Within r2SCAN+SOC, BaGa4Si3 in P4/mmm (at the lattice parameters of BaGa4Al3) is found to have a density of states within about 0.2 eV of the Fermi level of 0.338 states/eV per atom.

PdTa2 in Fmmm was studied in DFT-PBEsol, where its density of states within about 0.2 eV of the Fermi level equals 0.742 states/eV per atom, its mean Fermi velocity equals 4.571 10⁵ m/s, its shear modulus (Hill average) equals 67.20 GPa, its Young's modulus (Hill average) equals 182.9 GPa, its Drude plasma energy (mean over directions) equals 5.776 eV and its resistivity times mean free path, ρλ (mean over directions) equals 8.346 10⁻¹⁶ Ω m².

Within OFR2, Ru3Rh in P63/mmc is found to have a density of states within about 0.2 eV of the Fermi level of 0.884 states/eV per atom.

CuIr7 in Fm-3m (at the lattice parameters of Pt7Cu) was studied in DFT (LDA) (remark: doubtful), where its density of states within about 0.2 eV of the Fermi level equals 1.495 states/eV per atom.

BiGa4P3 in R3m was studied in hybrid DFT (HSE06), where its density of states within about 0.2 eV of the Fermi level equals 0.060 states/eV per atom.

Within HISS, AlBaMgSn2 in I-4m2 is found to have a density of states within about 0.2 eV of the Fermi level of 0.386 states/eV per atom.

CoSiTi in P-62m (+2.4% [11-20] uniaxial strain) was studied in rev-vdW-DF2, where its density of states within about 0.2 eV of the Fermi level equals 0.772 states/eV per atom.

Al2Co3W in P4/mmm (-1.5% equibiaxial strain in (001)) was studied in hybrid DFT (HSE06), where its density of states within about 0.2 eV of the Fermi level equals 0.149 states/eV per atom, its energy relative to the unstrained cell equals 8.667 meV/atom and its mean in-plane stress, positive in tension equals -8.221 GPa.

AsGa4N2Sb in P3m1 was studied in AM05, where its density of states within about 0.2 eV of the Fermi level equals 0.216 states/eV per atom.

Within HSE03, PdMg5 in P-62m is found to have a density of states within about 0.2 eV of the Fermi level of 0.336 states/eV per atom.

Within hybrid DFT (HSE06), NPtTi2 in R-3m (at the lattice parameters of Ti2RhN) is found to have a density of states within about 0.2 eV of the Fermi level of 0.392 states/eV per atom and a mean Fermi velocity of 4.992 10⁵ m/s.

Within DFT (LDA), BaMnAs in P4/nmm (on the lattice of BaMnP) is found to have a density of states within about 0.2 eV of the Fermi level of 0.699 states/eV per atom, a spin polarisation near the Fermi level of -14.94 % and a largest spin moment on one atom of 1.720 μB.